ωB97M-V/SMD//B3LYP-D4 gives the intermediate of the GaF<sub>2</sub>(H<sub>2</sub>O)-NHGa(OH)<sub>2</sub>(H<sub>2</sub>O) + H<sub>3</sub>PO<sub>4</sub> reaction (GaN cluster model, Ga–N cleavage, in water) (3 further explicit waters, etchant at 1 mol/L, a path on which the metal first binds the new group; at this point: with the bond whole and a new group other than water on the metal) a Ga-N Wiberg bond order (bond to the leaving group) of 0.48, a central Ga atomic charge (IAO) of 1.33 e and an IAO atomic charge on the departing N atom of -0.95 e.